r²SCAN predicts that ScZrN₂ in No. 123 has a density of 5.82 g/cm³, an energy above competing phases of 22 meV/atom, a cohesive energy of 6.91 eV/atom and a states at Fermi level of 0.21 per eV per atom.